Co₄CaSrN₄ (I422)
functional: WC
remark: doubtful: the cell and its end members may not have kept one structure
energy relative to the composition-weighted average of SrCo₂N₂ and CaCo₂N₂ in their I4/mcm forms: 4.920 meV atom⁻¹